clean Si(001)-2×1, reaction Sn (second layer) + Si (top layer) → Sn (top layer) + Si (second layer) (direct exchange between the top two layers; the two bonded atoms swap places directly, with no adatom or vacancy to help), 2.36 nm² cell | HSE06-D3(BJ)//r2SCAN+rVV10 (remark: not checked against measurements; a bare dimer is flat rather than buckled in some state; its electronic state is in doubt) | reaction energy, E(products) − E(reactants) -0.40 eV | reaction energy to the product at the most stable site found -0.67 eV
α-PbO$_{2}$-type TiO$_{2}$ with 3 Zr substituted for Ti per 8 formula units, one quasi-random cell, stress-free | HSE06 on r2SCAN+rVV10 geometries (remark: the same calculation in r2SCAN+rVV10 missed its lab check; these methods wrongly put other TiO2 phases below rutile; the α-PbO2-type cell's phonons weren't tested) | E − E$_{rutile}$ -26.8 meV per formula unit
water-solvated dianion C$_{4}$H$_{4}$O$_{5}$²⁻, singlet, protonated at alcohol O; ligand, in any protonation state: L-malate | B3LYP-D4/C-PCM with no outer waters | bond distance d(O–H) for the H with the most positive atomic charge 0.980 angstrom | zero-point vibrational energy (ZPVE) 221.4 kJ mol⁻¹
Ga-doped wurtzite Al$_{0.67}$Sc$_{0.33}$N with Ga on 33.3% of cation sites, stress-free, one quasi-random Sc16Al16Ga16N48 cell | r2SCAN+rVV10 | density 4.282 g cm⁻³ | effective polar phonon frequency for E ⊥ c 575 1/cm | effective polar phonon frequency for E ∥ c 482 1/cm